Compound; Space group; System; Theory; Computed band gap [eV]
InAl₂BAs₄; P3m1; with the lattice vectors of InAl₂BP₄; HISS; 0.5
Al4NPAs2; Pm; on the lattice of Ga4NPAs2; vdW-DF3-opt2; 0.0
iridium monosilicide (IrSi); Pnma; with the lattice vectors of NiSi; DFT-HSE06; 0.0
BaMgZrSe₄; P4/nbm; under biaxial strain of +1.6% in the (001) plane; DSH; 4.2
Ag2AlGaS3Te; P1; -; DFT-HSE06; 2.3
Hf₃SnH; Pm-3m; -; DFT-HSE06; 0.0
LiSbS; P21/m; -; HSE12s; 0.0
Zr2IrCo3; R-3m; -; HISS; 0.0
lithium aluminum disulfide (LiAlS₂); I-42d; -; DSH; 5.5
rhodium(III) bromide (RhBr₃); C2/m; -; HSE06+D3; 2.6
In3Al2As5; R3m; at 2 GPa; WC; 0.2
YCuMo₂O₈; P-1; -; evGW0@r2SCAN; 1.7
YZr2N3; P-3m1; -; HSE03+SOC; 0.0
InGaTe₃; Cmc2₁; -; PBE0; 1.7
NaLiO2; P63/mmc; -; DFT-PBEsol; 1.6
Zr₂Se; P6₃/mmc; (11-20)-plane biaxial strain: +1.5%, cell clamped out of plane; DFT-PBEsol; 0.0